First-principles data

- zinc-blende GaAs in F-43m, Sn on Ga's site next to a vacancy of Ga, charge -1, spin 1/2, about C1 symmetry, nucleus: As with 3 Ga at 2.45 to 2.46 Å, with the most spin: HSE (remark: probably depends on the cell's size; sensitive to the k-mesh; rough, as it's sensitive to the k-mesh) quadrupole coupling constant e²qQ/h of ⁷⁵As 89.1 MHz, asymmetry of the EFG tensor 0.06
- hexagonal GaN, As_{N}–Mn_{Ga} pair, charge +2, spin 1, about C3v symmetry, nucleus: As with 1 Mn at 2.23 Å and 3 Ga at 2.32 Å, part of the defect, 2.23 Å from the atom with the most spin: HSE quadrupole coupling constant e²qQ/h of ⁷⁵As 162 MHz, asymmetry of the EFG tensor 0.00, site spin magnetisation (Voronoi-cell integration) -0.155 electrons, l = 0 projected spin population in the atom's PAW sphere -0.004 electrons, p-projected spin magnetization within the atom's PAW sphere -0.108 electrons, integrated d spin density inside the atomic PAW sphere 0.004 electrons
- 4H-SiC, As_{Si}–Si_{C} pair, 4H polytype, charge 0, spin 1/2, on the hexagonal site of C and the quasi-cubic site of Si, about Cs symmetry, nucleus: As with 3 C at 1.97 to 1.98 Å and 1 Si at 2.21 Å, part of the defect and with the most spin: PBEsol on HSE06 geometries (remark: this charge is never the stable one) quadrupole coupling constant e²qQ/h of ⁷⁵As -139 MHz, site spin magnetisation (Voronoi-cell integration) 0.129 electrons